Simulation summary

We ran PBEsol on the HfFeNiSi2(100) surface in I-4m2 (5.5 Å film) and found that its average nearest-neighbor distance ⟨d_NN⟩ is 2.318 Å, its height difference between the highest and lowest nuclei in the film is 4.106 Å and its minimum distance between any two atoms is 2.172 Å.

When the (010) surface of HfNb2Sn in P21/m (5.4 Å film) is calculated with r²SCAN, the average nearest-neighbor distance ⟨d_NN⟩ is 2.794 Å, the height difference between the highest and lowest nuclei in the film is 4.415 Å and the minimum distance between any two atoms is 2.697 Å.

When the (110) surface of Mg4AgIn5 in P4/mmm (9.1 Å film) is calculated with r²SCAN, the average nearest-neighbor distance ⟨d_NN⟩ is 3.063 Å, the height difference between the highest and lowest nuclei in the film is 7.134 Å and the minimum distance between any two atoms is 2.856 Å.

When the ScHf4Zn5(101) surface in P4/mmm (9.6 Å film) is calculated with r²SCAN, the average nearest-neighbor distance ⟨d_NN⟩ is 2.796 Å, the height difference between the highest and lowest nuclei in the film is 8.864 Å and the minimum distance between any two atoms is 2.728 Å.